compound & system & theory & remark & mean F-Sr ICOHP for added F bonded to 1 Sr and 1 Ti [eV] & ICOBI F–Sr bond order averaged over added F with 1 Sr and 1 Ti neighbors & mean F-Ti ICOHP for added F bonded to 1 Sr and 1 Ti [eV] & mean F-Ti bond order ICOBI for added F bonded to 1 Sr and 1 Ti \\
\hline
initially bare tetragonal SrTiO3(001), TiO2-ended, after replacing 7.4 O per nm² by 2 F each & 1.21 nm² cell & r2SCAN+rVV10 & a rebuilt layer, which a real surface needn't reach; from a provisional projection; the slab may be too thin & -0.83 & 0.08 & -4.40 & 0.58 \\